DFT results

HSE06 gives the Ta_In defect in indium phosphide a distance from the Ta atom to its nearest neighbour, P (charge +2) of 2.40 Å and a displacement of the Ta atom from the lattice site (charge +2) of 0.06 Å. HSE06 gives Ta on B's site in zinc-blende BP (F-43m) a distance from the Ta atom to its nearest neighbour, P (charge +2) of 2.26 Å, a displacement of the Ta atom from the lattice site (charge +2) of 0.87 Å, a distance from the Ta atom to its nearest neighbour, P (charge +1) of 2.25 Å and a displacement of the Ta atom from the lattice site (charge +1) of 1.01 Å.